Calculated properties

We ran r2SCAN+rVV10 on indium zirconium sulfide (In4ZrS8) (R3m) and found that its formation energy from the elements is -0.98 eV/atom.
We ran r²SCAN on ZrNbMn2FeSi (Cmc21) and found that its total magnetic moment per atom is 0.00 μB/atom.
We ran r²SCAN on titanium carbide (Ti8C7) (Fm-3m) and found that its density is 4.80 g/cc, its decomposition energy (negative if stable) is 29 meV per atom, its cohesion energy is 7.01 eV/atom and its D(E_F) is 0.11 per eV per atom.
We ran r²SCAN on YbV31C31H (C2/m) and found that its formation energy from the elements is -0.52 eV/atom.
We ran the study of adsorption in HSE06 (starting from r2SCAN's structures) on a (001)-oriented surface of barium palladium hafnium oxide (Ba4Pd2HfO8) (I-4m2) and found that its ΔE_ads(CO) at the HSE06 level is -0.69 eV.
When Ac5Sb4F3 (C2) is calculated with r2SCAN+rVV10, the formation energy from the elements is -2.46 eV/atom.
We ran r2SCAN, against HSE06's band edges on interstitial Cu in pyrochlore Lu2Ge2O7 (Fd-3m) and found that its donor ionization energy is 0.38 eV, its acceptor level position above E_v is 4.96 eV and its deepest defect transition level, from the nearer of the VBM and CBM is 1.76 eV.
When La6Sc4Ga3Al2BO24 (I-4) is calculated with HSEsol, the computed minimum direct band gap is 4.62 eV, the computed band gap with SOC is 4.61 eV, the density is 5.56 g/cc and the decomposition energy (negative if stable) is 55 meV per atom.
When yttrium scandium oxide (Y3ScO6) (Ia-3) is calculated with HSE06, the computed minimum direct band gap is 5.36 eV and the computed band gap with SOC is 5.35 eV.
We ran r2SCAN+rVV10 on rubidium strontium cobalt germanide (RbSr2Co5Ge5) (P4/nmm) (remark: the magnetic order is undecided) and found that its total magnetic moment per atom is 0.00 μB/atom.
When Na substituting for Sr in tetragonal SrTiO3 (I4/mcm) is calculated with the study of a defect (r2SCAN, against HSE06's band edges), the mid-gap defect formation energy in the most favourable chemical-potential limit is 0.32 eV.
We ran HSE06 on zirconium chloride (ZrCl4) (P2/c) and found that its computed minimum direct band gap is 4.81 eV.
When PtGe2Se6 (C2/m) is calculated with r2SCAN+D4, the shear modulus is 23 GPa and the E is 57 GPa.
When intermetallic BaPt3Al2 (P6/mmm) is calculated with r²SCAN, the bulk elastic modulus is 128 GPa.
When uranium platinum germanide (UPtGe) (R3m) is calculated with HSE06, the computed minimum direct band gap is 0.86 eV.
We ran r²SCAN on a (001)-oriented surface of rhenium aluminum germanide (ReAlGe) (P4/nmm) and found that its surface energy per unit area is 1.55 J/m2.